2D GeS (monolayer, SnS prototype), uniform polarization reversal at fixed lattice, s is the path length over all atoms by r2SCAN+rVV10 (remark: not checked against measurements) → polar displacement of the metals along the armchair axis at s = 0.22 Å 0.57 Å, polar displacement of the metals along the armchair axis at s = 0.44 Å 0.43 Å, polar displacement of the metals along the armchair axis at s = 0.69 Å 0.25 Å, polar displacement of the metals along the armchair axis at s = 1.14 Å 0.01 Å, polar displacement of the metals along the armchair axis at s = 1.49 Å 0.00 Å